{"formula": "BaPO3", "sg": "C2/m", "xc": "MACE-MPA-0 (machine-learned potential)", "formation enthalpy [eV per atom]": -2.1}
{"formula": "Ti3S2Se4", "sg": "P3m1", "xc": "r2SCAN+D3(BJ)", "formation enthalpy [eV per atom]": -1.4}